Calculations on interstitial H at the interfaces of SiO2 on both polar surfaces of Al0.25Ga0.75N (3.4 Å into the Al0.25Ga0.75N from interface 1, the metal face, (0001), of Al0.25Ga0.75N against SiO2, bonded to 1 N at charge +1, bonded to 2 Al + 1 Ga at charge -1) with HISS (remark: one site in one model; a metastable level in HSE06; the H stays a proton, with its electrons on the stack's own atoms; its depth differs with its charge; the same calculation in HSE06 missed its lab check) yield a transition level above valence band of Al0.25Ga0.75N (+1/0) of 3.85 eV and a transition level above valence band of Al0.25Ga0.75N (0/-1) of 2.64 eV.
Calculations on interstitial H near the interface of Si3N4 on the polar faces of Al0.25Ga0.75N (5.7 Å into the amorphous Si3N4 from interface 2, the N face, (000-1), of Al0.25Ga0.75N against Si3N4, bonded to 1 N at charge +1, bonded to 1 Si at charge -1) with DFT-HSE06 (remark: one site in one model; a metastable level; its rebonding leaves an atom further out short of a bond; the defect moves or rebonds away from this site; the H stays a proton, with its electrons on the stack's own atoms; its depth differs with its charge; this method missed its lab check) yield a transition level above valence band of Al0.25Ga0.75N (0/-1) of 0.77 eV, a transition level below conduction band of Al0.25Ga0.75N (0/-1) of 2.95 eV, a transition level above valence band of amorphous Si3N4 (0/-1) of 0.05 eV and a transition level below conduction band of amorphous Si3N4 (0/-1) of 4.39 eV.